CaYPd6 (space group P-6m2, no. 187)
functional: hybrid DFT (HSE06)
average DOS within approximately ±0.4 eV of the Fermi level: 0.282 states/eV per atom

Ni8CuRhAl10 (space group I4/mmm, no. 139)
functional: DFT (r2SCAN)
average DOS within approximately ±0.4 eV of the Fermi level: 0.411 states/eV per atom
energy of mixing ΔE_mix (reference states: Ni4RhAl5 and Ni4CuAl5, both in space group P4/mmm): 2.229 meV/atom

Sr6AgIn (space group C2/m, no. 12)
functional: DFT (r2SCAN)
average DOS within approximately ±0.4 eV of the Fermi level: 0.922 states/eV per atom

Nb6WC2N5 (space group P1, no. 1), neutral V_Nb defect (site 1 of 6), 28-atom simulation cell
functional: DFT (PBEsol)
remark: doubtful: the average over energy may be far from the value at the Fermi level itself, and can even change the other way
average DOS within approximately ±0.4 eV of the Fermi level: 0.312 states/eV per atom